Calculated properties

ferroelectric o-phase (Pca21) HfO$_{2}$ (111) layer between two grounded Ru (0001) contacts, 6 cation planes thick, hcp Ru strained to fit the film, abrupt single-domain model, polarization counted from cubic fluorite, with 1/2 H added for each outermost cation at its top interface, polarized away from the top interface / PBEsol on r²SCAN+rVV10 geometries (remark: not checked against measurements; includes any change in the interface's reconstruction) / hydrogenation energy of the interface relative to the stoichiometric one, referenced to H$_{2}$ at 0 K, uncorrected: -0.38 eV per H added
HfZrO4 (Pc), F on O's site next to Sc on Hf's site, polar orthorhombic phase, Hf and Zr in alternate (001) planes, charge +1, spin 1/2, on the O site with 2 Hf and 1 Zr at a mean 2.11 Å, about C1 symmetry, nucleus: Zr with 7 O at 2.09 to 2.24 Å, 2.16 Å from the atom with the most spin / HSE (remark: a lower, rearranged state exists; the isotropic part is numerically unsure by about 3 MHz; the isotropic part lacks core polarization) / ⁹¹Zr principal hyperfine coupling constant of smallest magnitude: 11.8 MHz / ⁹¹Zr principal hyperfine coupling constant of intermediate magnitude: 12.3 MHz / largest-magnitude principal value of the ⁹¹Zr hyperfine tensor: 13.7 MHz